DFT results

| Formula | Case | Functional | Mean Bader charge of Ga [e] | Mean Bader charge of Zr [e] | Mean Bader charge of O [e] |
|---|---|---|---|---|---|
| polar o-ZrO2 with 12.5% of the cations replaced by Ga and 3.12% of the O sites left vacant as compensation | -2% biaxial strain relative to the polar phase's (001) plane, lowest-energy orientation for this phase, one Zr28Ga4O62 SQS cell | r2SCAN+rVV10 | 2.00 | 2.68 | -1.34 |